Computed values

| crystal | space group | case | method | remark | result |
|---|---|---|---|---|---|
| Ga2AlAs3 | P3m1 | neutral As vacancy (next to 1 Al and 3 Ga), 24-atom cell | PBE0 | doubtful: the step to a band edge, which was taken from another method's bands, may not hold here | calculated HOMO-LUMO energy gap ΔEHL 0.000 eV |
| O₆Si₂Ti | C2 | O-site P (PO) (site 3 of 3), with 16.7% phosphorus | r2SCAN | - | calculated HOMO-LUMO energy gap ΔEHL 1.231 eV |
| Sn2SiGe3 | P3m1 | Al substituting for Sn (next to 4 Sn), 1 in 12 | PBE | - | calculated HOMO-LUMO energy gap ΔEHL 0.000 eV |
| AsCl₅Mg₄ | P31m | Cl-site Te (TeCl) (site 2 of 2), 1 of 15 replaced | PBE0@PBE | - | calculated HOMO-LUMO energy gap ΔEHL 2.249 eV; total spin moment per cell 1 Bohr magnetons; maximum local spin moment 0.344 Bohr magnetons |
| As₂Ge₂Te₅ | P3̄m1 | As-site Si (SiAs), with 25% silicon | PBE+D2 | - | calculated HOMO-LUMO energy gap ΔEHL 0.000 eV |
| Sb₂SeTe₂ | P1 | neutral vacant Te site (VTe) (site 1 of 4), 30-site supercell | PBE+D3(BJ) | - | calculated HOMO-LUMO energy gap ΔEHL 0.160 eV |
| NiPS₃ (nickel phosphorus trisulfide) | C2/m | neutral S antisite on the Ni site (SNi), 30-site supercell | PBE+D3(BJ) | - | calculated HOMO-LUMO energy gap ΔEHL 0.045 eV |
| AsCa₂Mg₄N₃ | P1 | Ca-site La (LaCa) (5-fold site), 1 of 6 replaced | PBE | - | calculated HOMO-LUMO energy gap ΔEHL 0.000 eV |
| antiperovskite Ca3PbO | Pm-3m | - | AM05+U | - | calculated HOMO-LUMO energy gap ΔEHL 0.000 eV |
| As₃In₄P | P4̄m2 | In-site Cd (CdIn) (next to 2 As and 2 P), 1 of 16 replaced | PBE+D3(BJ) | - | calculated HOMO-LUMO energy gap ΔEHL 0.000 eV |
| CoC2N2S2 | C2/m | - | rVV10 | - | calculated HOMO-LUMO energy gap ΔEHL 0.000 eV |
| As₂GaIn | Pm | - | PBEsol | - | calculated HOMO-LUMO energy gap ΔEHL 0.000 eV |